First-principles data

Calculations on Si(OEt)4 adsorbed on dried amorphous SiO2, with strained, exposed Si and 1.4 free OH per nm² (coverage 0.69 per nm², intact) with r2SCAN+rVV10 (remark: one small patch, and a learned potential made the glass; the surface is metastable, as it has a lower form; at best metastable, as a reacted form is lower in r2SCAN+rVV10) yield a total Bader charge summed over the adsorbate atoms, net of nuclear charge of 0.05 e and a ΔE_vac on adsorption of -1.12 eV.